Simulation summary

## InGaSe3 in No. 11, ultrathin sheet, 1 layer
HSE12 results
remark: doubtful
ionization potential: 6.53 eV

## EuH2 (europium dihydride) in No. 62, (010) surface plane, 5.4 Å film
HSE06 results
ionization potential: 2.39 eV

## (010) HgZnTe2 surface in No. 33, 8.9 Å film
PBEsol results
ionization potential: 5.21 eV

## (11-20) MgHfAs2 surface in No. 166, 11.4 Å film
HISS+SOC results
remark: doubtful: this k-mesh is coarse for a metal
ionization potential: 4.73 eV

## (11-20) Ba2H3I surface in No. 164, 11.1 Å film
r2SCAN results
ionization potential: 3.85 eV

## (110) RbSnCl2I surface in No. 2, 9.2 Å film
r2SCAN results
ionization potential: 6.37 eV

## La3AuS6 in P-1, (110) surface, 10.7 Å film
PBEsol+D3 results
remark: doubtful: the cells may differ in a second way, such as a distortion that only some of them made, so their differences needn't come from the stated change
ionization potential: 5.21 eV

## (110) Rb2VF2Cl4 surface in No. 12, 16.8 Å film
PBEsol results
ionization potential: 5.48 eV

## BaV2F12 in No. 1, ultrathin sheet, 1 layer
r2SCAN+D3(BJ) results
ionization potential: 10.43 eV

## SnS (tin(II) sulfide) in No. 129, (001) surface plane, 17.2 Å film
r2SCAN results
ionization potential: 4.65 eV
expt.: SnS (Pnma): ionisation energy = 4.71 eV (single crystal, 300 K, XPS)

## Hf2ZrSnS8 in No. 12, ultrathin sheet, 2 layers
r2SCAN+D3(BJ) results
ionization potential: 6.86 eV

## (010) LiC2HO2 surface in No. 2, 9.4 Å film
LDA results
ionization potential: 6.56 eV